| Formula | Symmetry | System | Method | Remark | Result |
|---|---|---|---|---|---|
| [NbO(OH)4(H2O)]⁻ in aqueous solution | - | distorted octahedral singlet complex | ωB97M-V/SMD//B3LYP-D4 with no outer waters | - | Wiberg bond index between niobium and the oxo oxygen 1.69; lowest Nb–OH WBI 0.62; maximum Nb–OH Wiberg bond index 0.77; Wiberg bond index (WBI) of the Nb–water bond 0.13 |
| C | Fd-3m | interstitial C, charge +1, spin 1/2, about D2 symmetry, nucleus: C with 4 C at 1.52 to 1.54 Å, 4.64 Å from the atom with the most spin, mean of 4 alike | DD-PBE0 on HSE06 geometries | - | isotropic HFCC for ¹³C 3.21 MHz; dipolar ¹³C hyperfine coupling constant T (A∥ = a_iso + 2T) 0.47 MHz; net unpaired spin inside the atomic Voronoi polyhedron 0.004 electrons |
| CaF2 | Fm-3m | v_{Ca} defect, most favourable atomic arrangement for each defect charge | r2SCAN | not checked against measurements | relaxation volume (charge state -2, electron reservoir at the VBM) 16.6 Å^3; relaxation volume of the defect with charge -2, electron chemical potential at the CBM -4.9 Å^3; dE_f/dε_∥ ((001) biaxial strain, tension positive, charge state -2, EF = E_VBM) -134 meV/%; strain derivative of the defect formation energy under uniaxial tension along [110], charge state -2, Fermi level at the VBM -35 meV/% |
| Te at the fcc Ag Σ9 (221)[1-10] symmetric tilt GB | - | area per solute atom of 0.76 nm² | RPBE | only its sign in r2SCAN was checked against measurements | Rice-Wang embrittlement energy per solute atom, signed negative for embrittlers and positive for cohesion enhancers, solute not redistributed after cleavage -0.92 eV |
| the reaction MoO2(C2H5)I* → MoO2I* + C2H5* on Mo(110) | - | - | rev-vdW-DF2 | this method puts whole depositions too far uphill; a bond is so stretched that an adsorbate may be little more than its pieces | ΔE_rxn (species adsorbed separately) -0.51 eV |
| gaseous Se(OH)2 | - | - | PBE0-D3(BJ) | - | μ 0.08 D; HOMO eigenvalue -6.60 eV; calculated HOMO–LUMO gap 5.63 eV; ZPE 74.8 kJ/mol; S°_298 284 J/(mol K); harmonic wavenumber of the strongest infrared band 466 cm-1 |
| otherwise H-terminated Si(110) | - | band of the antisymmetric Si-H stretch of SiH3 bonded to Ge (2 modes per cell) at the reacting site after the step Si2H6(g) → SiH3* + SiH3* (at two bonded surface atoms (bare Ge and bare Ge)), 1.3 nm² per periodic cell | PBEsol | the product may have lower forms | harmonic band position averaged over modes with intensities as weights 2139 cm-1 |
| Re at the Σ7 (21-30)[0001] symmetric tilt grain boundary in hcp Ru | - | substituting for Ru 3.6 Å from the boundary plane, one solute atom per 0.61 nm² | r2SCAN | this method missed its lab check | E_seg relative to a substitutional site in bulk Ru (negative if bound) -0.08 eV |
| [001] symmetric tilt GB Σ13(320) of fcc-Cu | - | - | RPBE | the same calculation in r2SCAN missed its lab check | GBE (grain boundary energy) 0.687 J m-2 |
| polar o-phase (Pca21) Hf0.5Zr0.5O2 containing uncompensated O vacancies at a site concentration of 1.56% | - | (001) epitaxial film, biaxial strain of -2%, alloy modelled by one Hf16Zr16O63 SQS, spatially uniform switching via a tetragonal structure | PBEsol | the same calculation in r2SCAN+rVV10 missed its lab check; real films switch at far lower fields | intrinsic coercive field from max. dE/dP along the path, forward switching 14.2 MV/cm; intrinsic coercive field for backward switching, from the steepest slope of the energy path 14.4 MV/cm |
| the gas-phase dissociative ionization e⁻ + Nb(NtBu)(OH) → Nb(NtBu) + OH⁺ + 2 e⁻ | - | - | ωB97M-V//ωB97X-D3(BJ) | not checked against measurements; a ground state's spin is unsure | minimum energy thermochemically required for the reaction at 0 K 17.85 eV |
| 3C-SiC:As (F-43m, 0.926% of Si sites, [As] = 4.5×10²⁰ cm⁻³) | - | periodic dopants in charge state q = 0, undoped lattice parameters from r2SCAN, w/o SOC | LAK on r2SCAN geometries | not checked against measurements | height of the Fermi level above the conduction band bottom 0.292 eV |
| electron-impact ion-pair formation from gas-phase GaH2(NH3) giving GaH(NH3)⁺ and H⁻ | - | - | PBE0-D3(BJ)//ωB97X-D3(BJ) | not checked against measurements | minimum energy thermochemically required for the reaction at 0 K 8.28 eV |
| gaseous PhNHMe | - | name: N-methylaniline | r2SCAN-D4//ωB97X-D3(BJ) | - | adiabatic ionization energy 7.16 eV |
| InGaZnO4 (amorphous, low density, 5.24 g/cm³) | - | O atom (bonded to 1 In, 1 Ga and 1 Zn; 3.02 Å from the defect) at an O vacancy holding one H (charge -1; as H on metal; the missing O was bonded to 1 Ga and 2 Zn; nearest metals Zn at 1.6 Å, Ga at 1.7 Å, Zn at 2.1 Å, Zn at 2.8 Å and Zn at 3.7 Å) | LAK on r2SCAN geometries | such values missed their lab check; a learned potential made the glass; it may ionize in a larger cell; metals trap two of the electrons, and in HSE06 such forms are almost never as stable as charge +1 | NQCC C_Q for ¹⁷O 4.92 MHz |
| Pt2Mo-type Ni2V | Immm | - | PBEsol | not checked against measurements | ballistic-limit conductance per cross-sectional area, current crossing the (001) plane 0.626 ×10¹⁵ S/m²; ballistic-limit conductance per cross-sectional area, current crossing the (100) plane 1.49 ×10¹⁵ S/m²; ballistic-limit conductance per cross-sectional area, current crossing the (010) plane 1.18 ×10¹⁵ S/m²; ballistic-limit conductance per cross-sectional area, current crossing the (110) plane 1.39 ×10¹⁵ S/m²; ballistic-limit conductance per cross-sectional area, current crossing the (101) plane 1.43 ×10¹⁵ S/m²; ballistic-limit conductance per cross-sectional area, current crossing the (011) plane 1.09 ×10¹⁵ S/m² |
| amorphous phase of In-Ga-Zn-O with 3:2:1 cation stoichiometry | - | O atom (bonded to 2 Ga and 1 Zn; 3.29 Å from the defect) at interstitial H (charge -1; as a hydroxyl; nearest metals Zn at 2.6 Å, Ga at 2.6 Å, In at 2.8 Å, Ga at 2.9 Å and Zn at 3.3 Å) | LAK on r2SCAN geometries | such values missed their lab check; a learned potential made the glass; metals trap two of the electrons, and in HSE06 such forms are almost never as stable as charge +1; includes a lasting rearrangement of the glass | NQCC C_Q for ¹⁷O -4.02 MHz |
| H-covered AlN(000-1) | - | reaction InCH3(g) → InCH3* (adsorption of a growth species), H on three top atoms in four, 1.00 nm² cell | r2SCAN+rVV10 | charges from the smooth valence density | Bader charge of the adsorbed In atom 0.46 e; Bader charge of the adsorbed C atom -0.36 e |
| stepped 4H-SiC(0001) surface with bilayer steps, H-terminated except at the reaction site | - | reaction SiH3* + H* → SiH2* + H2(g) (elimination from an adsorbed fragment; the group's H leaves with the other site's H, and its Si atom bonds to that site) at an atom of a step's edge and the lower terrace's nearest (C-SiH3 and Si-H), in-plane supercell area 2.62 nm² | transition-state theory on RPBE//r2SCAN+rVV10 | not checked against measurements; a lower path may exist | decadic logarithm of the kinetic constant in 1/s from the starting configuration of the reaction path at 1100 °C 3.1; decadic logarithm of the kinetic constant in 1/s from the starting configuration of the reaction path at 1350 °C 4.6; decadic logarithm of the kinetic constant in 1/s from the starting configuration of the reaction path at 1600 °C 5.8 |
| the gas-phase dissociative ionization e⁻ + CrOBr2 → CrBr2 + O⁺ + 2 e⁻ | - | - | ωB97M-V//ωB97X-D3(BJ) | not checked against measurements; unsure, as CCSD(T) disagrees | minimum energy thermochemically required for the reaction at 0 K 18.12 eV |
| reaction 2 Ru(CO)5(g) + 3/2 Si2H6(g) → Ru2Si3(s) + 10 CO(g) + 9/2 H2(g) | - | - | rev-vdW-DF2 | this method missed its lab check, putting depositions too far uphill | ΔE_elec of reaction 3.07 eV; Gibbs free energy of reaction at 200 °C and 1 bar partial pressure of each gas -4.24 eV; Gibbs free energy of reaction at 300 °C and 1 bar partial pressure of each gas -5.62 eV; Gibbs free energy of reaction at 400 °C and 1 bar partial pressure of each gas -6.99 eV |
| an In dangling bond (backed by two P and one O) near the interface of Al2O3 on In-terminated InP(001) | - | 0.4 Å into the InP from interface 2, the lower cation-terminated (001) face of InP against Al2O3, total charge 0, reaction: In-H → bare In + H in a nearby bond | HSE06 + transition-state theory with a kT/h prefactor | one path at one site in one model; the bonds that change differ from those named; not checked against measurements | log10(k_forward [s⁻¹]), ZPE included, at 125 °C -1.8; log10(k_forward [s⁻¹]), ZPE included, at 400 °C 4.4 |
| amorphous In-Ga-Zn oxide (In:Ga:Zn = 1:3:2) | - | O atom (neighbours Ga at 1.89 Å (which has 5 O), In at 2.09 Å (5 O), In at 2.16 Å (4 O); 2.68 Å from the defect) at an O vacancy (charge +1; the missing O was bonded to 1 In and 2 Ga; nearest metals In at 2.1 Å, Ga at 2.1 Å, Ga at 2.8 Å, Ga at 3.2 Å and Ga at 3.3 Å) | HSE06 on r2SCAN geometries | not checked against measurements; a learned potential made the glass; it may ionize in a larger cell; this form is never the stable one in HSE06 | one-third of the trace of the ¹⁷O hyperfine tensor -115 MHz; smallest-magnitude ¹⁷O A-tensor principal component -107 MHz; principal value of A(¹⁷O) with the second-largest magnitude -107 MHz; ¹⁷O hyperfine coupling Azz (largest-magnitude principal value) -132 MHz |
| SiMe3Cl adsorbed on bare α-quartz SiO2(0001), closed by siloxane bridges | - | molecular adsorption, coverage 0.70 nm⁻² | RPA+rSE@PBEsol//r2SCAN+rVV10 | not checked against measurements | E_slab+ads − E_slab − E_ads,free -0.30 eV |
| amorphous Al2O3 surface with an OH density of 7.2 nm⁻² | - | reaction GeCl4 → GeCl3* + Cl*, lateral cell area 1.11 nm², under 10 Pa of gas | transition-state theory on rev-vdW-DF2//r2SCAN+rVV10 | this method missed its lab check on sticking probabilities; a lower path may exist; a product has no bond to the surface, and might desorb; includes a surface proton's move; one patch of a glass that a learned potential made; the product can fall back, so it assumes a further step that takes 1 s; the saddle may be that of another motion; the slab has a lower form; with estimated vibrations | log10(net TOF / s⁻¹) at 150 °C, without competing reactions -3.3; log10(net TOF / s⁻¹) at 250 °C, without competing reactions -5.1; log10(net TOF / s⁻¹) at 350 °C, without competing reactions -6.5; log10(net TOF / s⁻¹) at 450 °C, without competing reactions -7.5 |
| AlHCl on the Al-terminated (100) surface of RuAl | - | - | rev-vdW-DF2 | - | d_min(Al_ads-Al_surf) 2.59 Å; shortest adsorbate-to-substrate Al–Ru bond distance 3.12 Å; shortest adsorbate-to-substrate Cl–Al bond distance 2.39 Å; shortest adsorbate-to-substrate H–Al bond distance 1.75 Å; intra-adsorbate Al–Cl bond length 2.38 Å; intra-adsorbate Al–H bond length 1.74 Å |
| unsupported (001) nanosheet comprising 6 cationic layers of m-HfO2 (P21/c) | - | 2×1 cell, bare, doped with 2 La for Hf and 1 O vacancy per 53 Å² cell, dopants in the outermost cation layer | LDA on r2SCAN+rVV10 geometries | the same calculation in r2SCAN+rVV10 missed its lab check; includes a lasting rearrangement of the host; the doped film is only metastable with the dopants in the middle | segregation energy E_seg relative to the centre of the film (negative if favourable) -2.043 eV per La |
| Cl substituting for Sc at the Σ5 (310)[001] symmetric tilt grain boundary in L1_2-Al3Sc | - | area per solute atom of 1.06 nm² | r2SCAN | not checked against measurements | Rice-Wang change in work of separation per solute atom, solute at its most stable site on either fracture surface (negative if embrittling) -3.04 eV; W_sep(segregated) − W_sep(clean), solute at the lowest-energy site on either fracture surface -0.46 J m-2; surface binding energy of the solute with respect to a substitutional site in bulk Al3Sc, most stable site on either fracture surface, negative for binding -5.01 eV |
| solid WSF4 | - | chain structure, space group Pca21, 8 formula units per primitive cell | rev-vdW-DF2 | this method missed its lab check on differences between like compounds; melting and decomposition are ignored; this functional's sublimation energies depend on the pseudopotentials | log₁₀(P_sat/Pa) at -50 °C -0.5; log₁₀(P_sat/Pa) at 0 °C 2.2; log₁₀(P_sat/Pa) at 25 °C 3.2; log₁₀(P_sat/Pa) at 50 °C 4.1; subl. temp. (VP = 1 mmHg) 271 K |
| the aqueous cleavage of the Hf-O bond of Hf(OH)3-OHf(OH)3 (a cluster model of HfO2) by HF2⁻ | - | 1 further explicit water, etchant at 1 mol/L, a path on which the metal first binds the new group | PBE0-D3(BJ)/SMD//B3LYP-D4 | this method missed its lab check; the change with temperature is unreliable; the metal has fewer neighbors than in many solids, so may react far more easily than its film; the metal may hold too few waters; with so few waters the separated reactants lie too high, so the etchant seems too reactive; ωB97M-V's barriers on metals are below measured ones; forms with a further bridge, which can be much lower, were left out | log10 of the Eyring rate constant per bond (s⁻¹) at 80 °C and 1 M etchant 4.6 |
| nitrogen substituting for oxygen in amorphous indium gallium oxide with In:Ga = 1:5 | - | O site, pre-defect bonds 1.85/1.86 Å to Ga and 2.18 Å to In, EF = EC, vs. ½N2 and ½O2 | HSE06 | a learned potential made the glass; not checked against measurements, and a related check on crystals missed; a single hole may be bound too weakly; one site in one model | formation energy of the defect in the 0 charge state 4.47 eV |
| amorphous WO3 with 4.1 OH/nm² (model of the native oxide on W) | - | MoOF4 adsorbed, in-plane cell area 1.46 nm² | rev-vdW-DF2//r2SCAN+rVV10 | not checked against measurements; one patch of a glass that a learned potential made | molecular adsorption energy (negative if bound) -0.80 eV |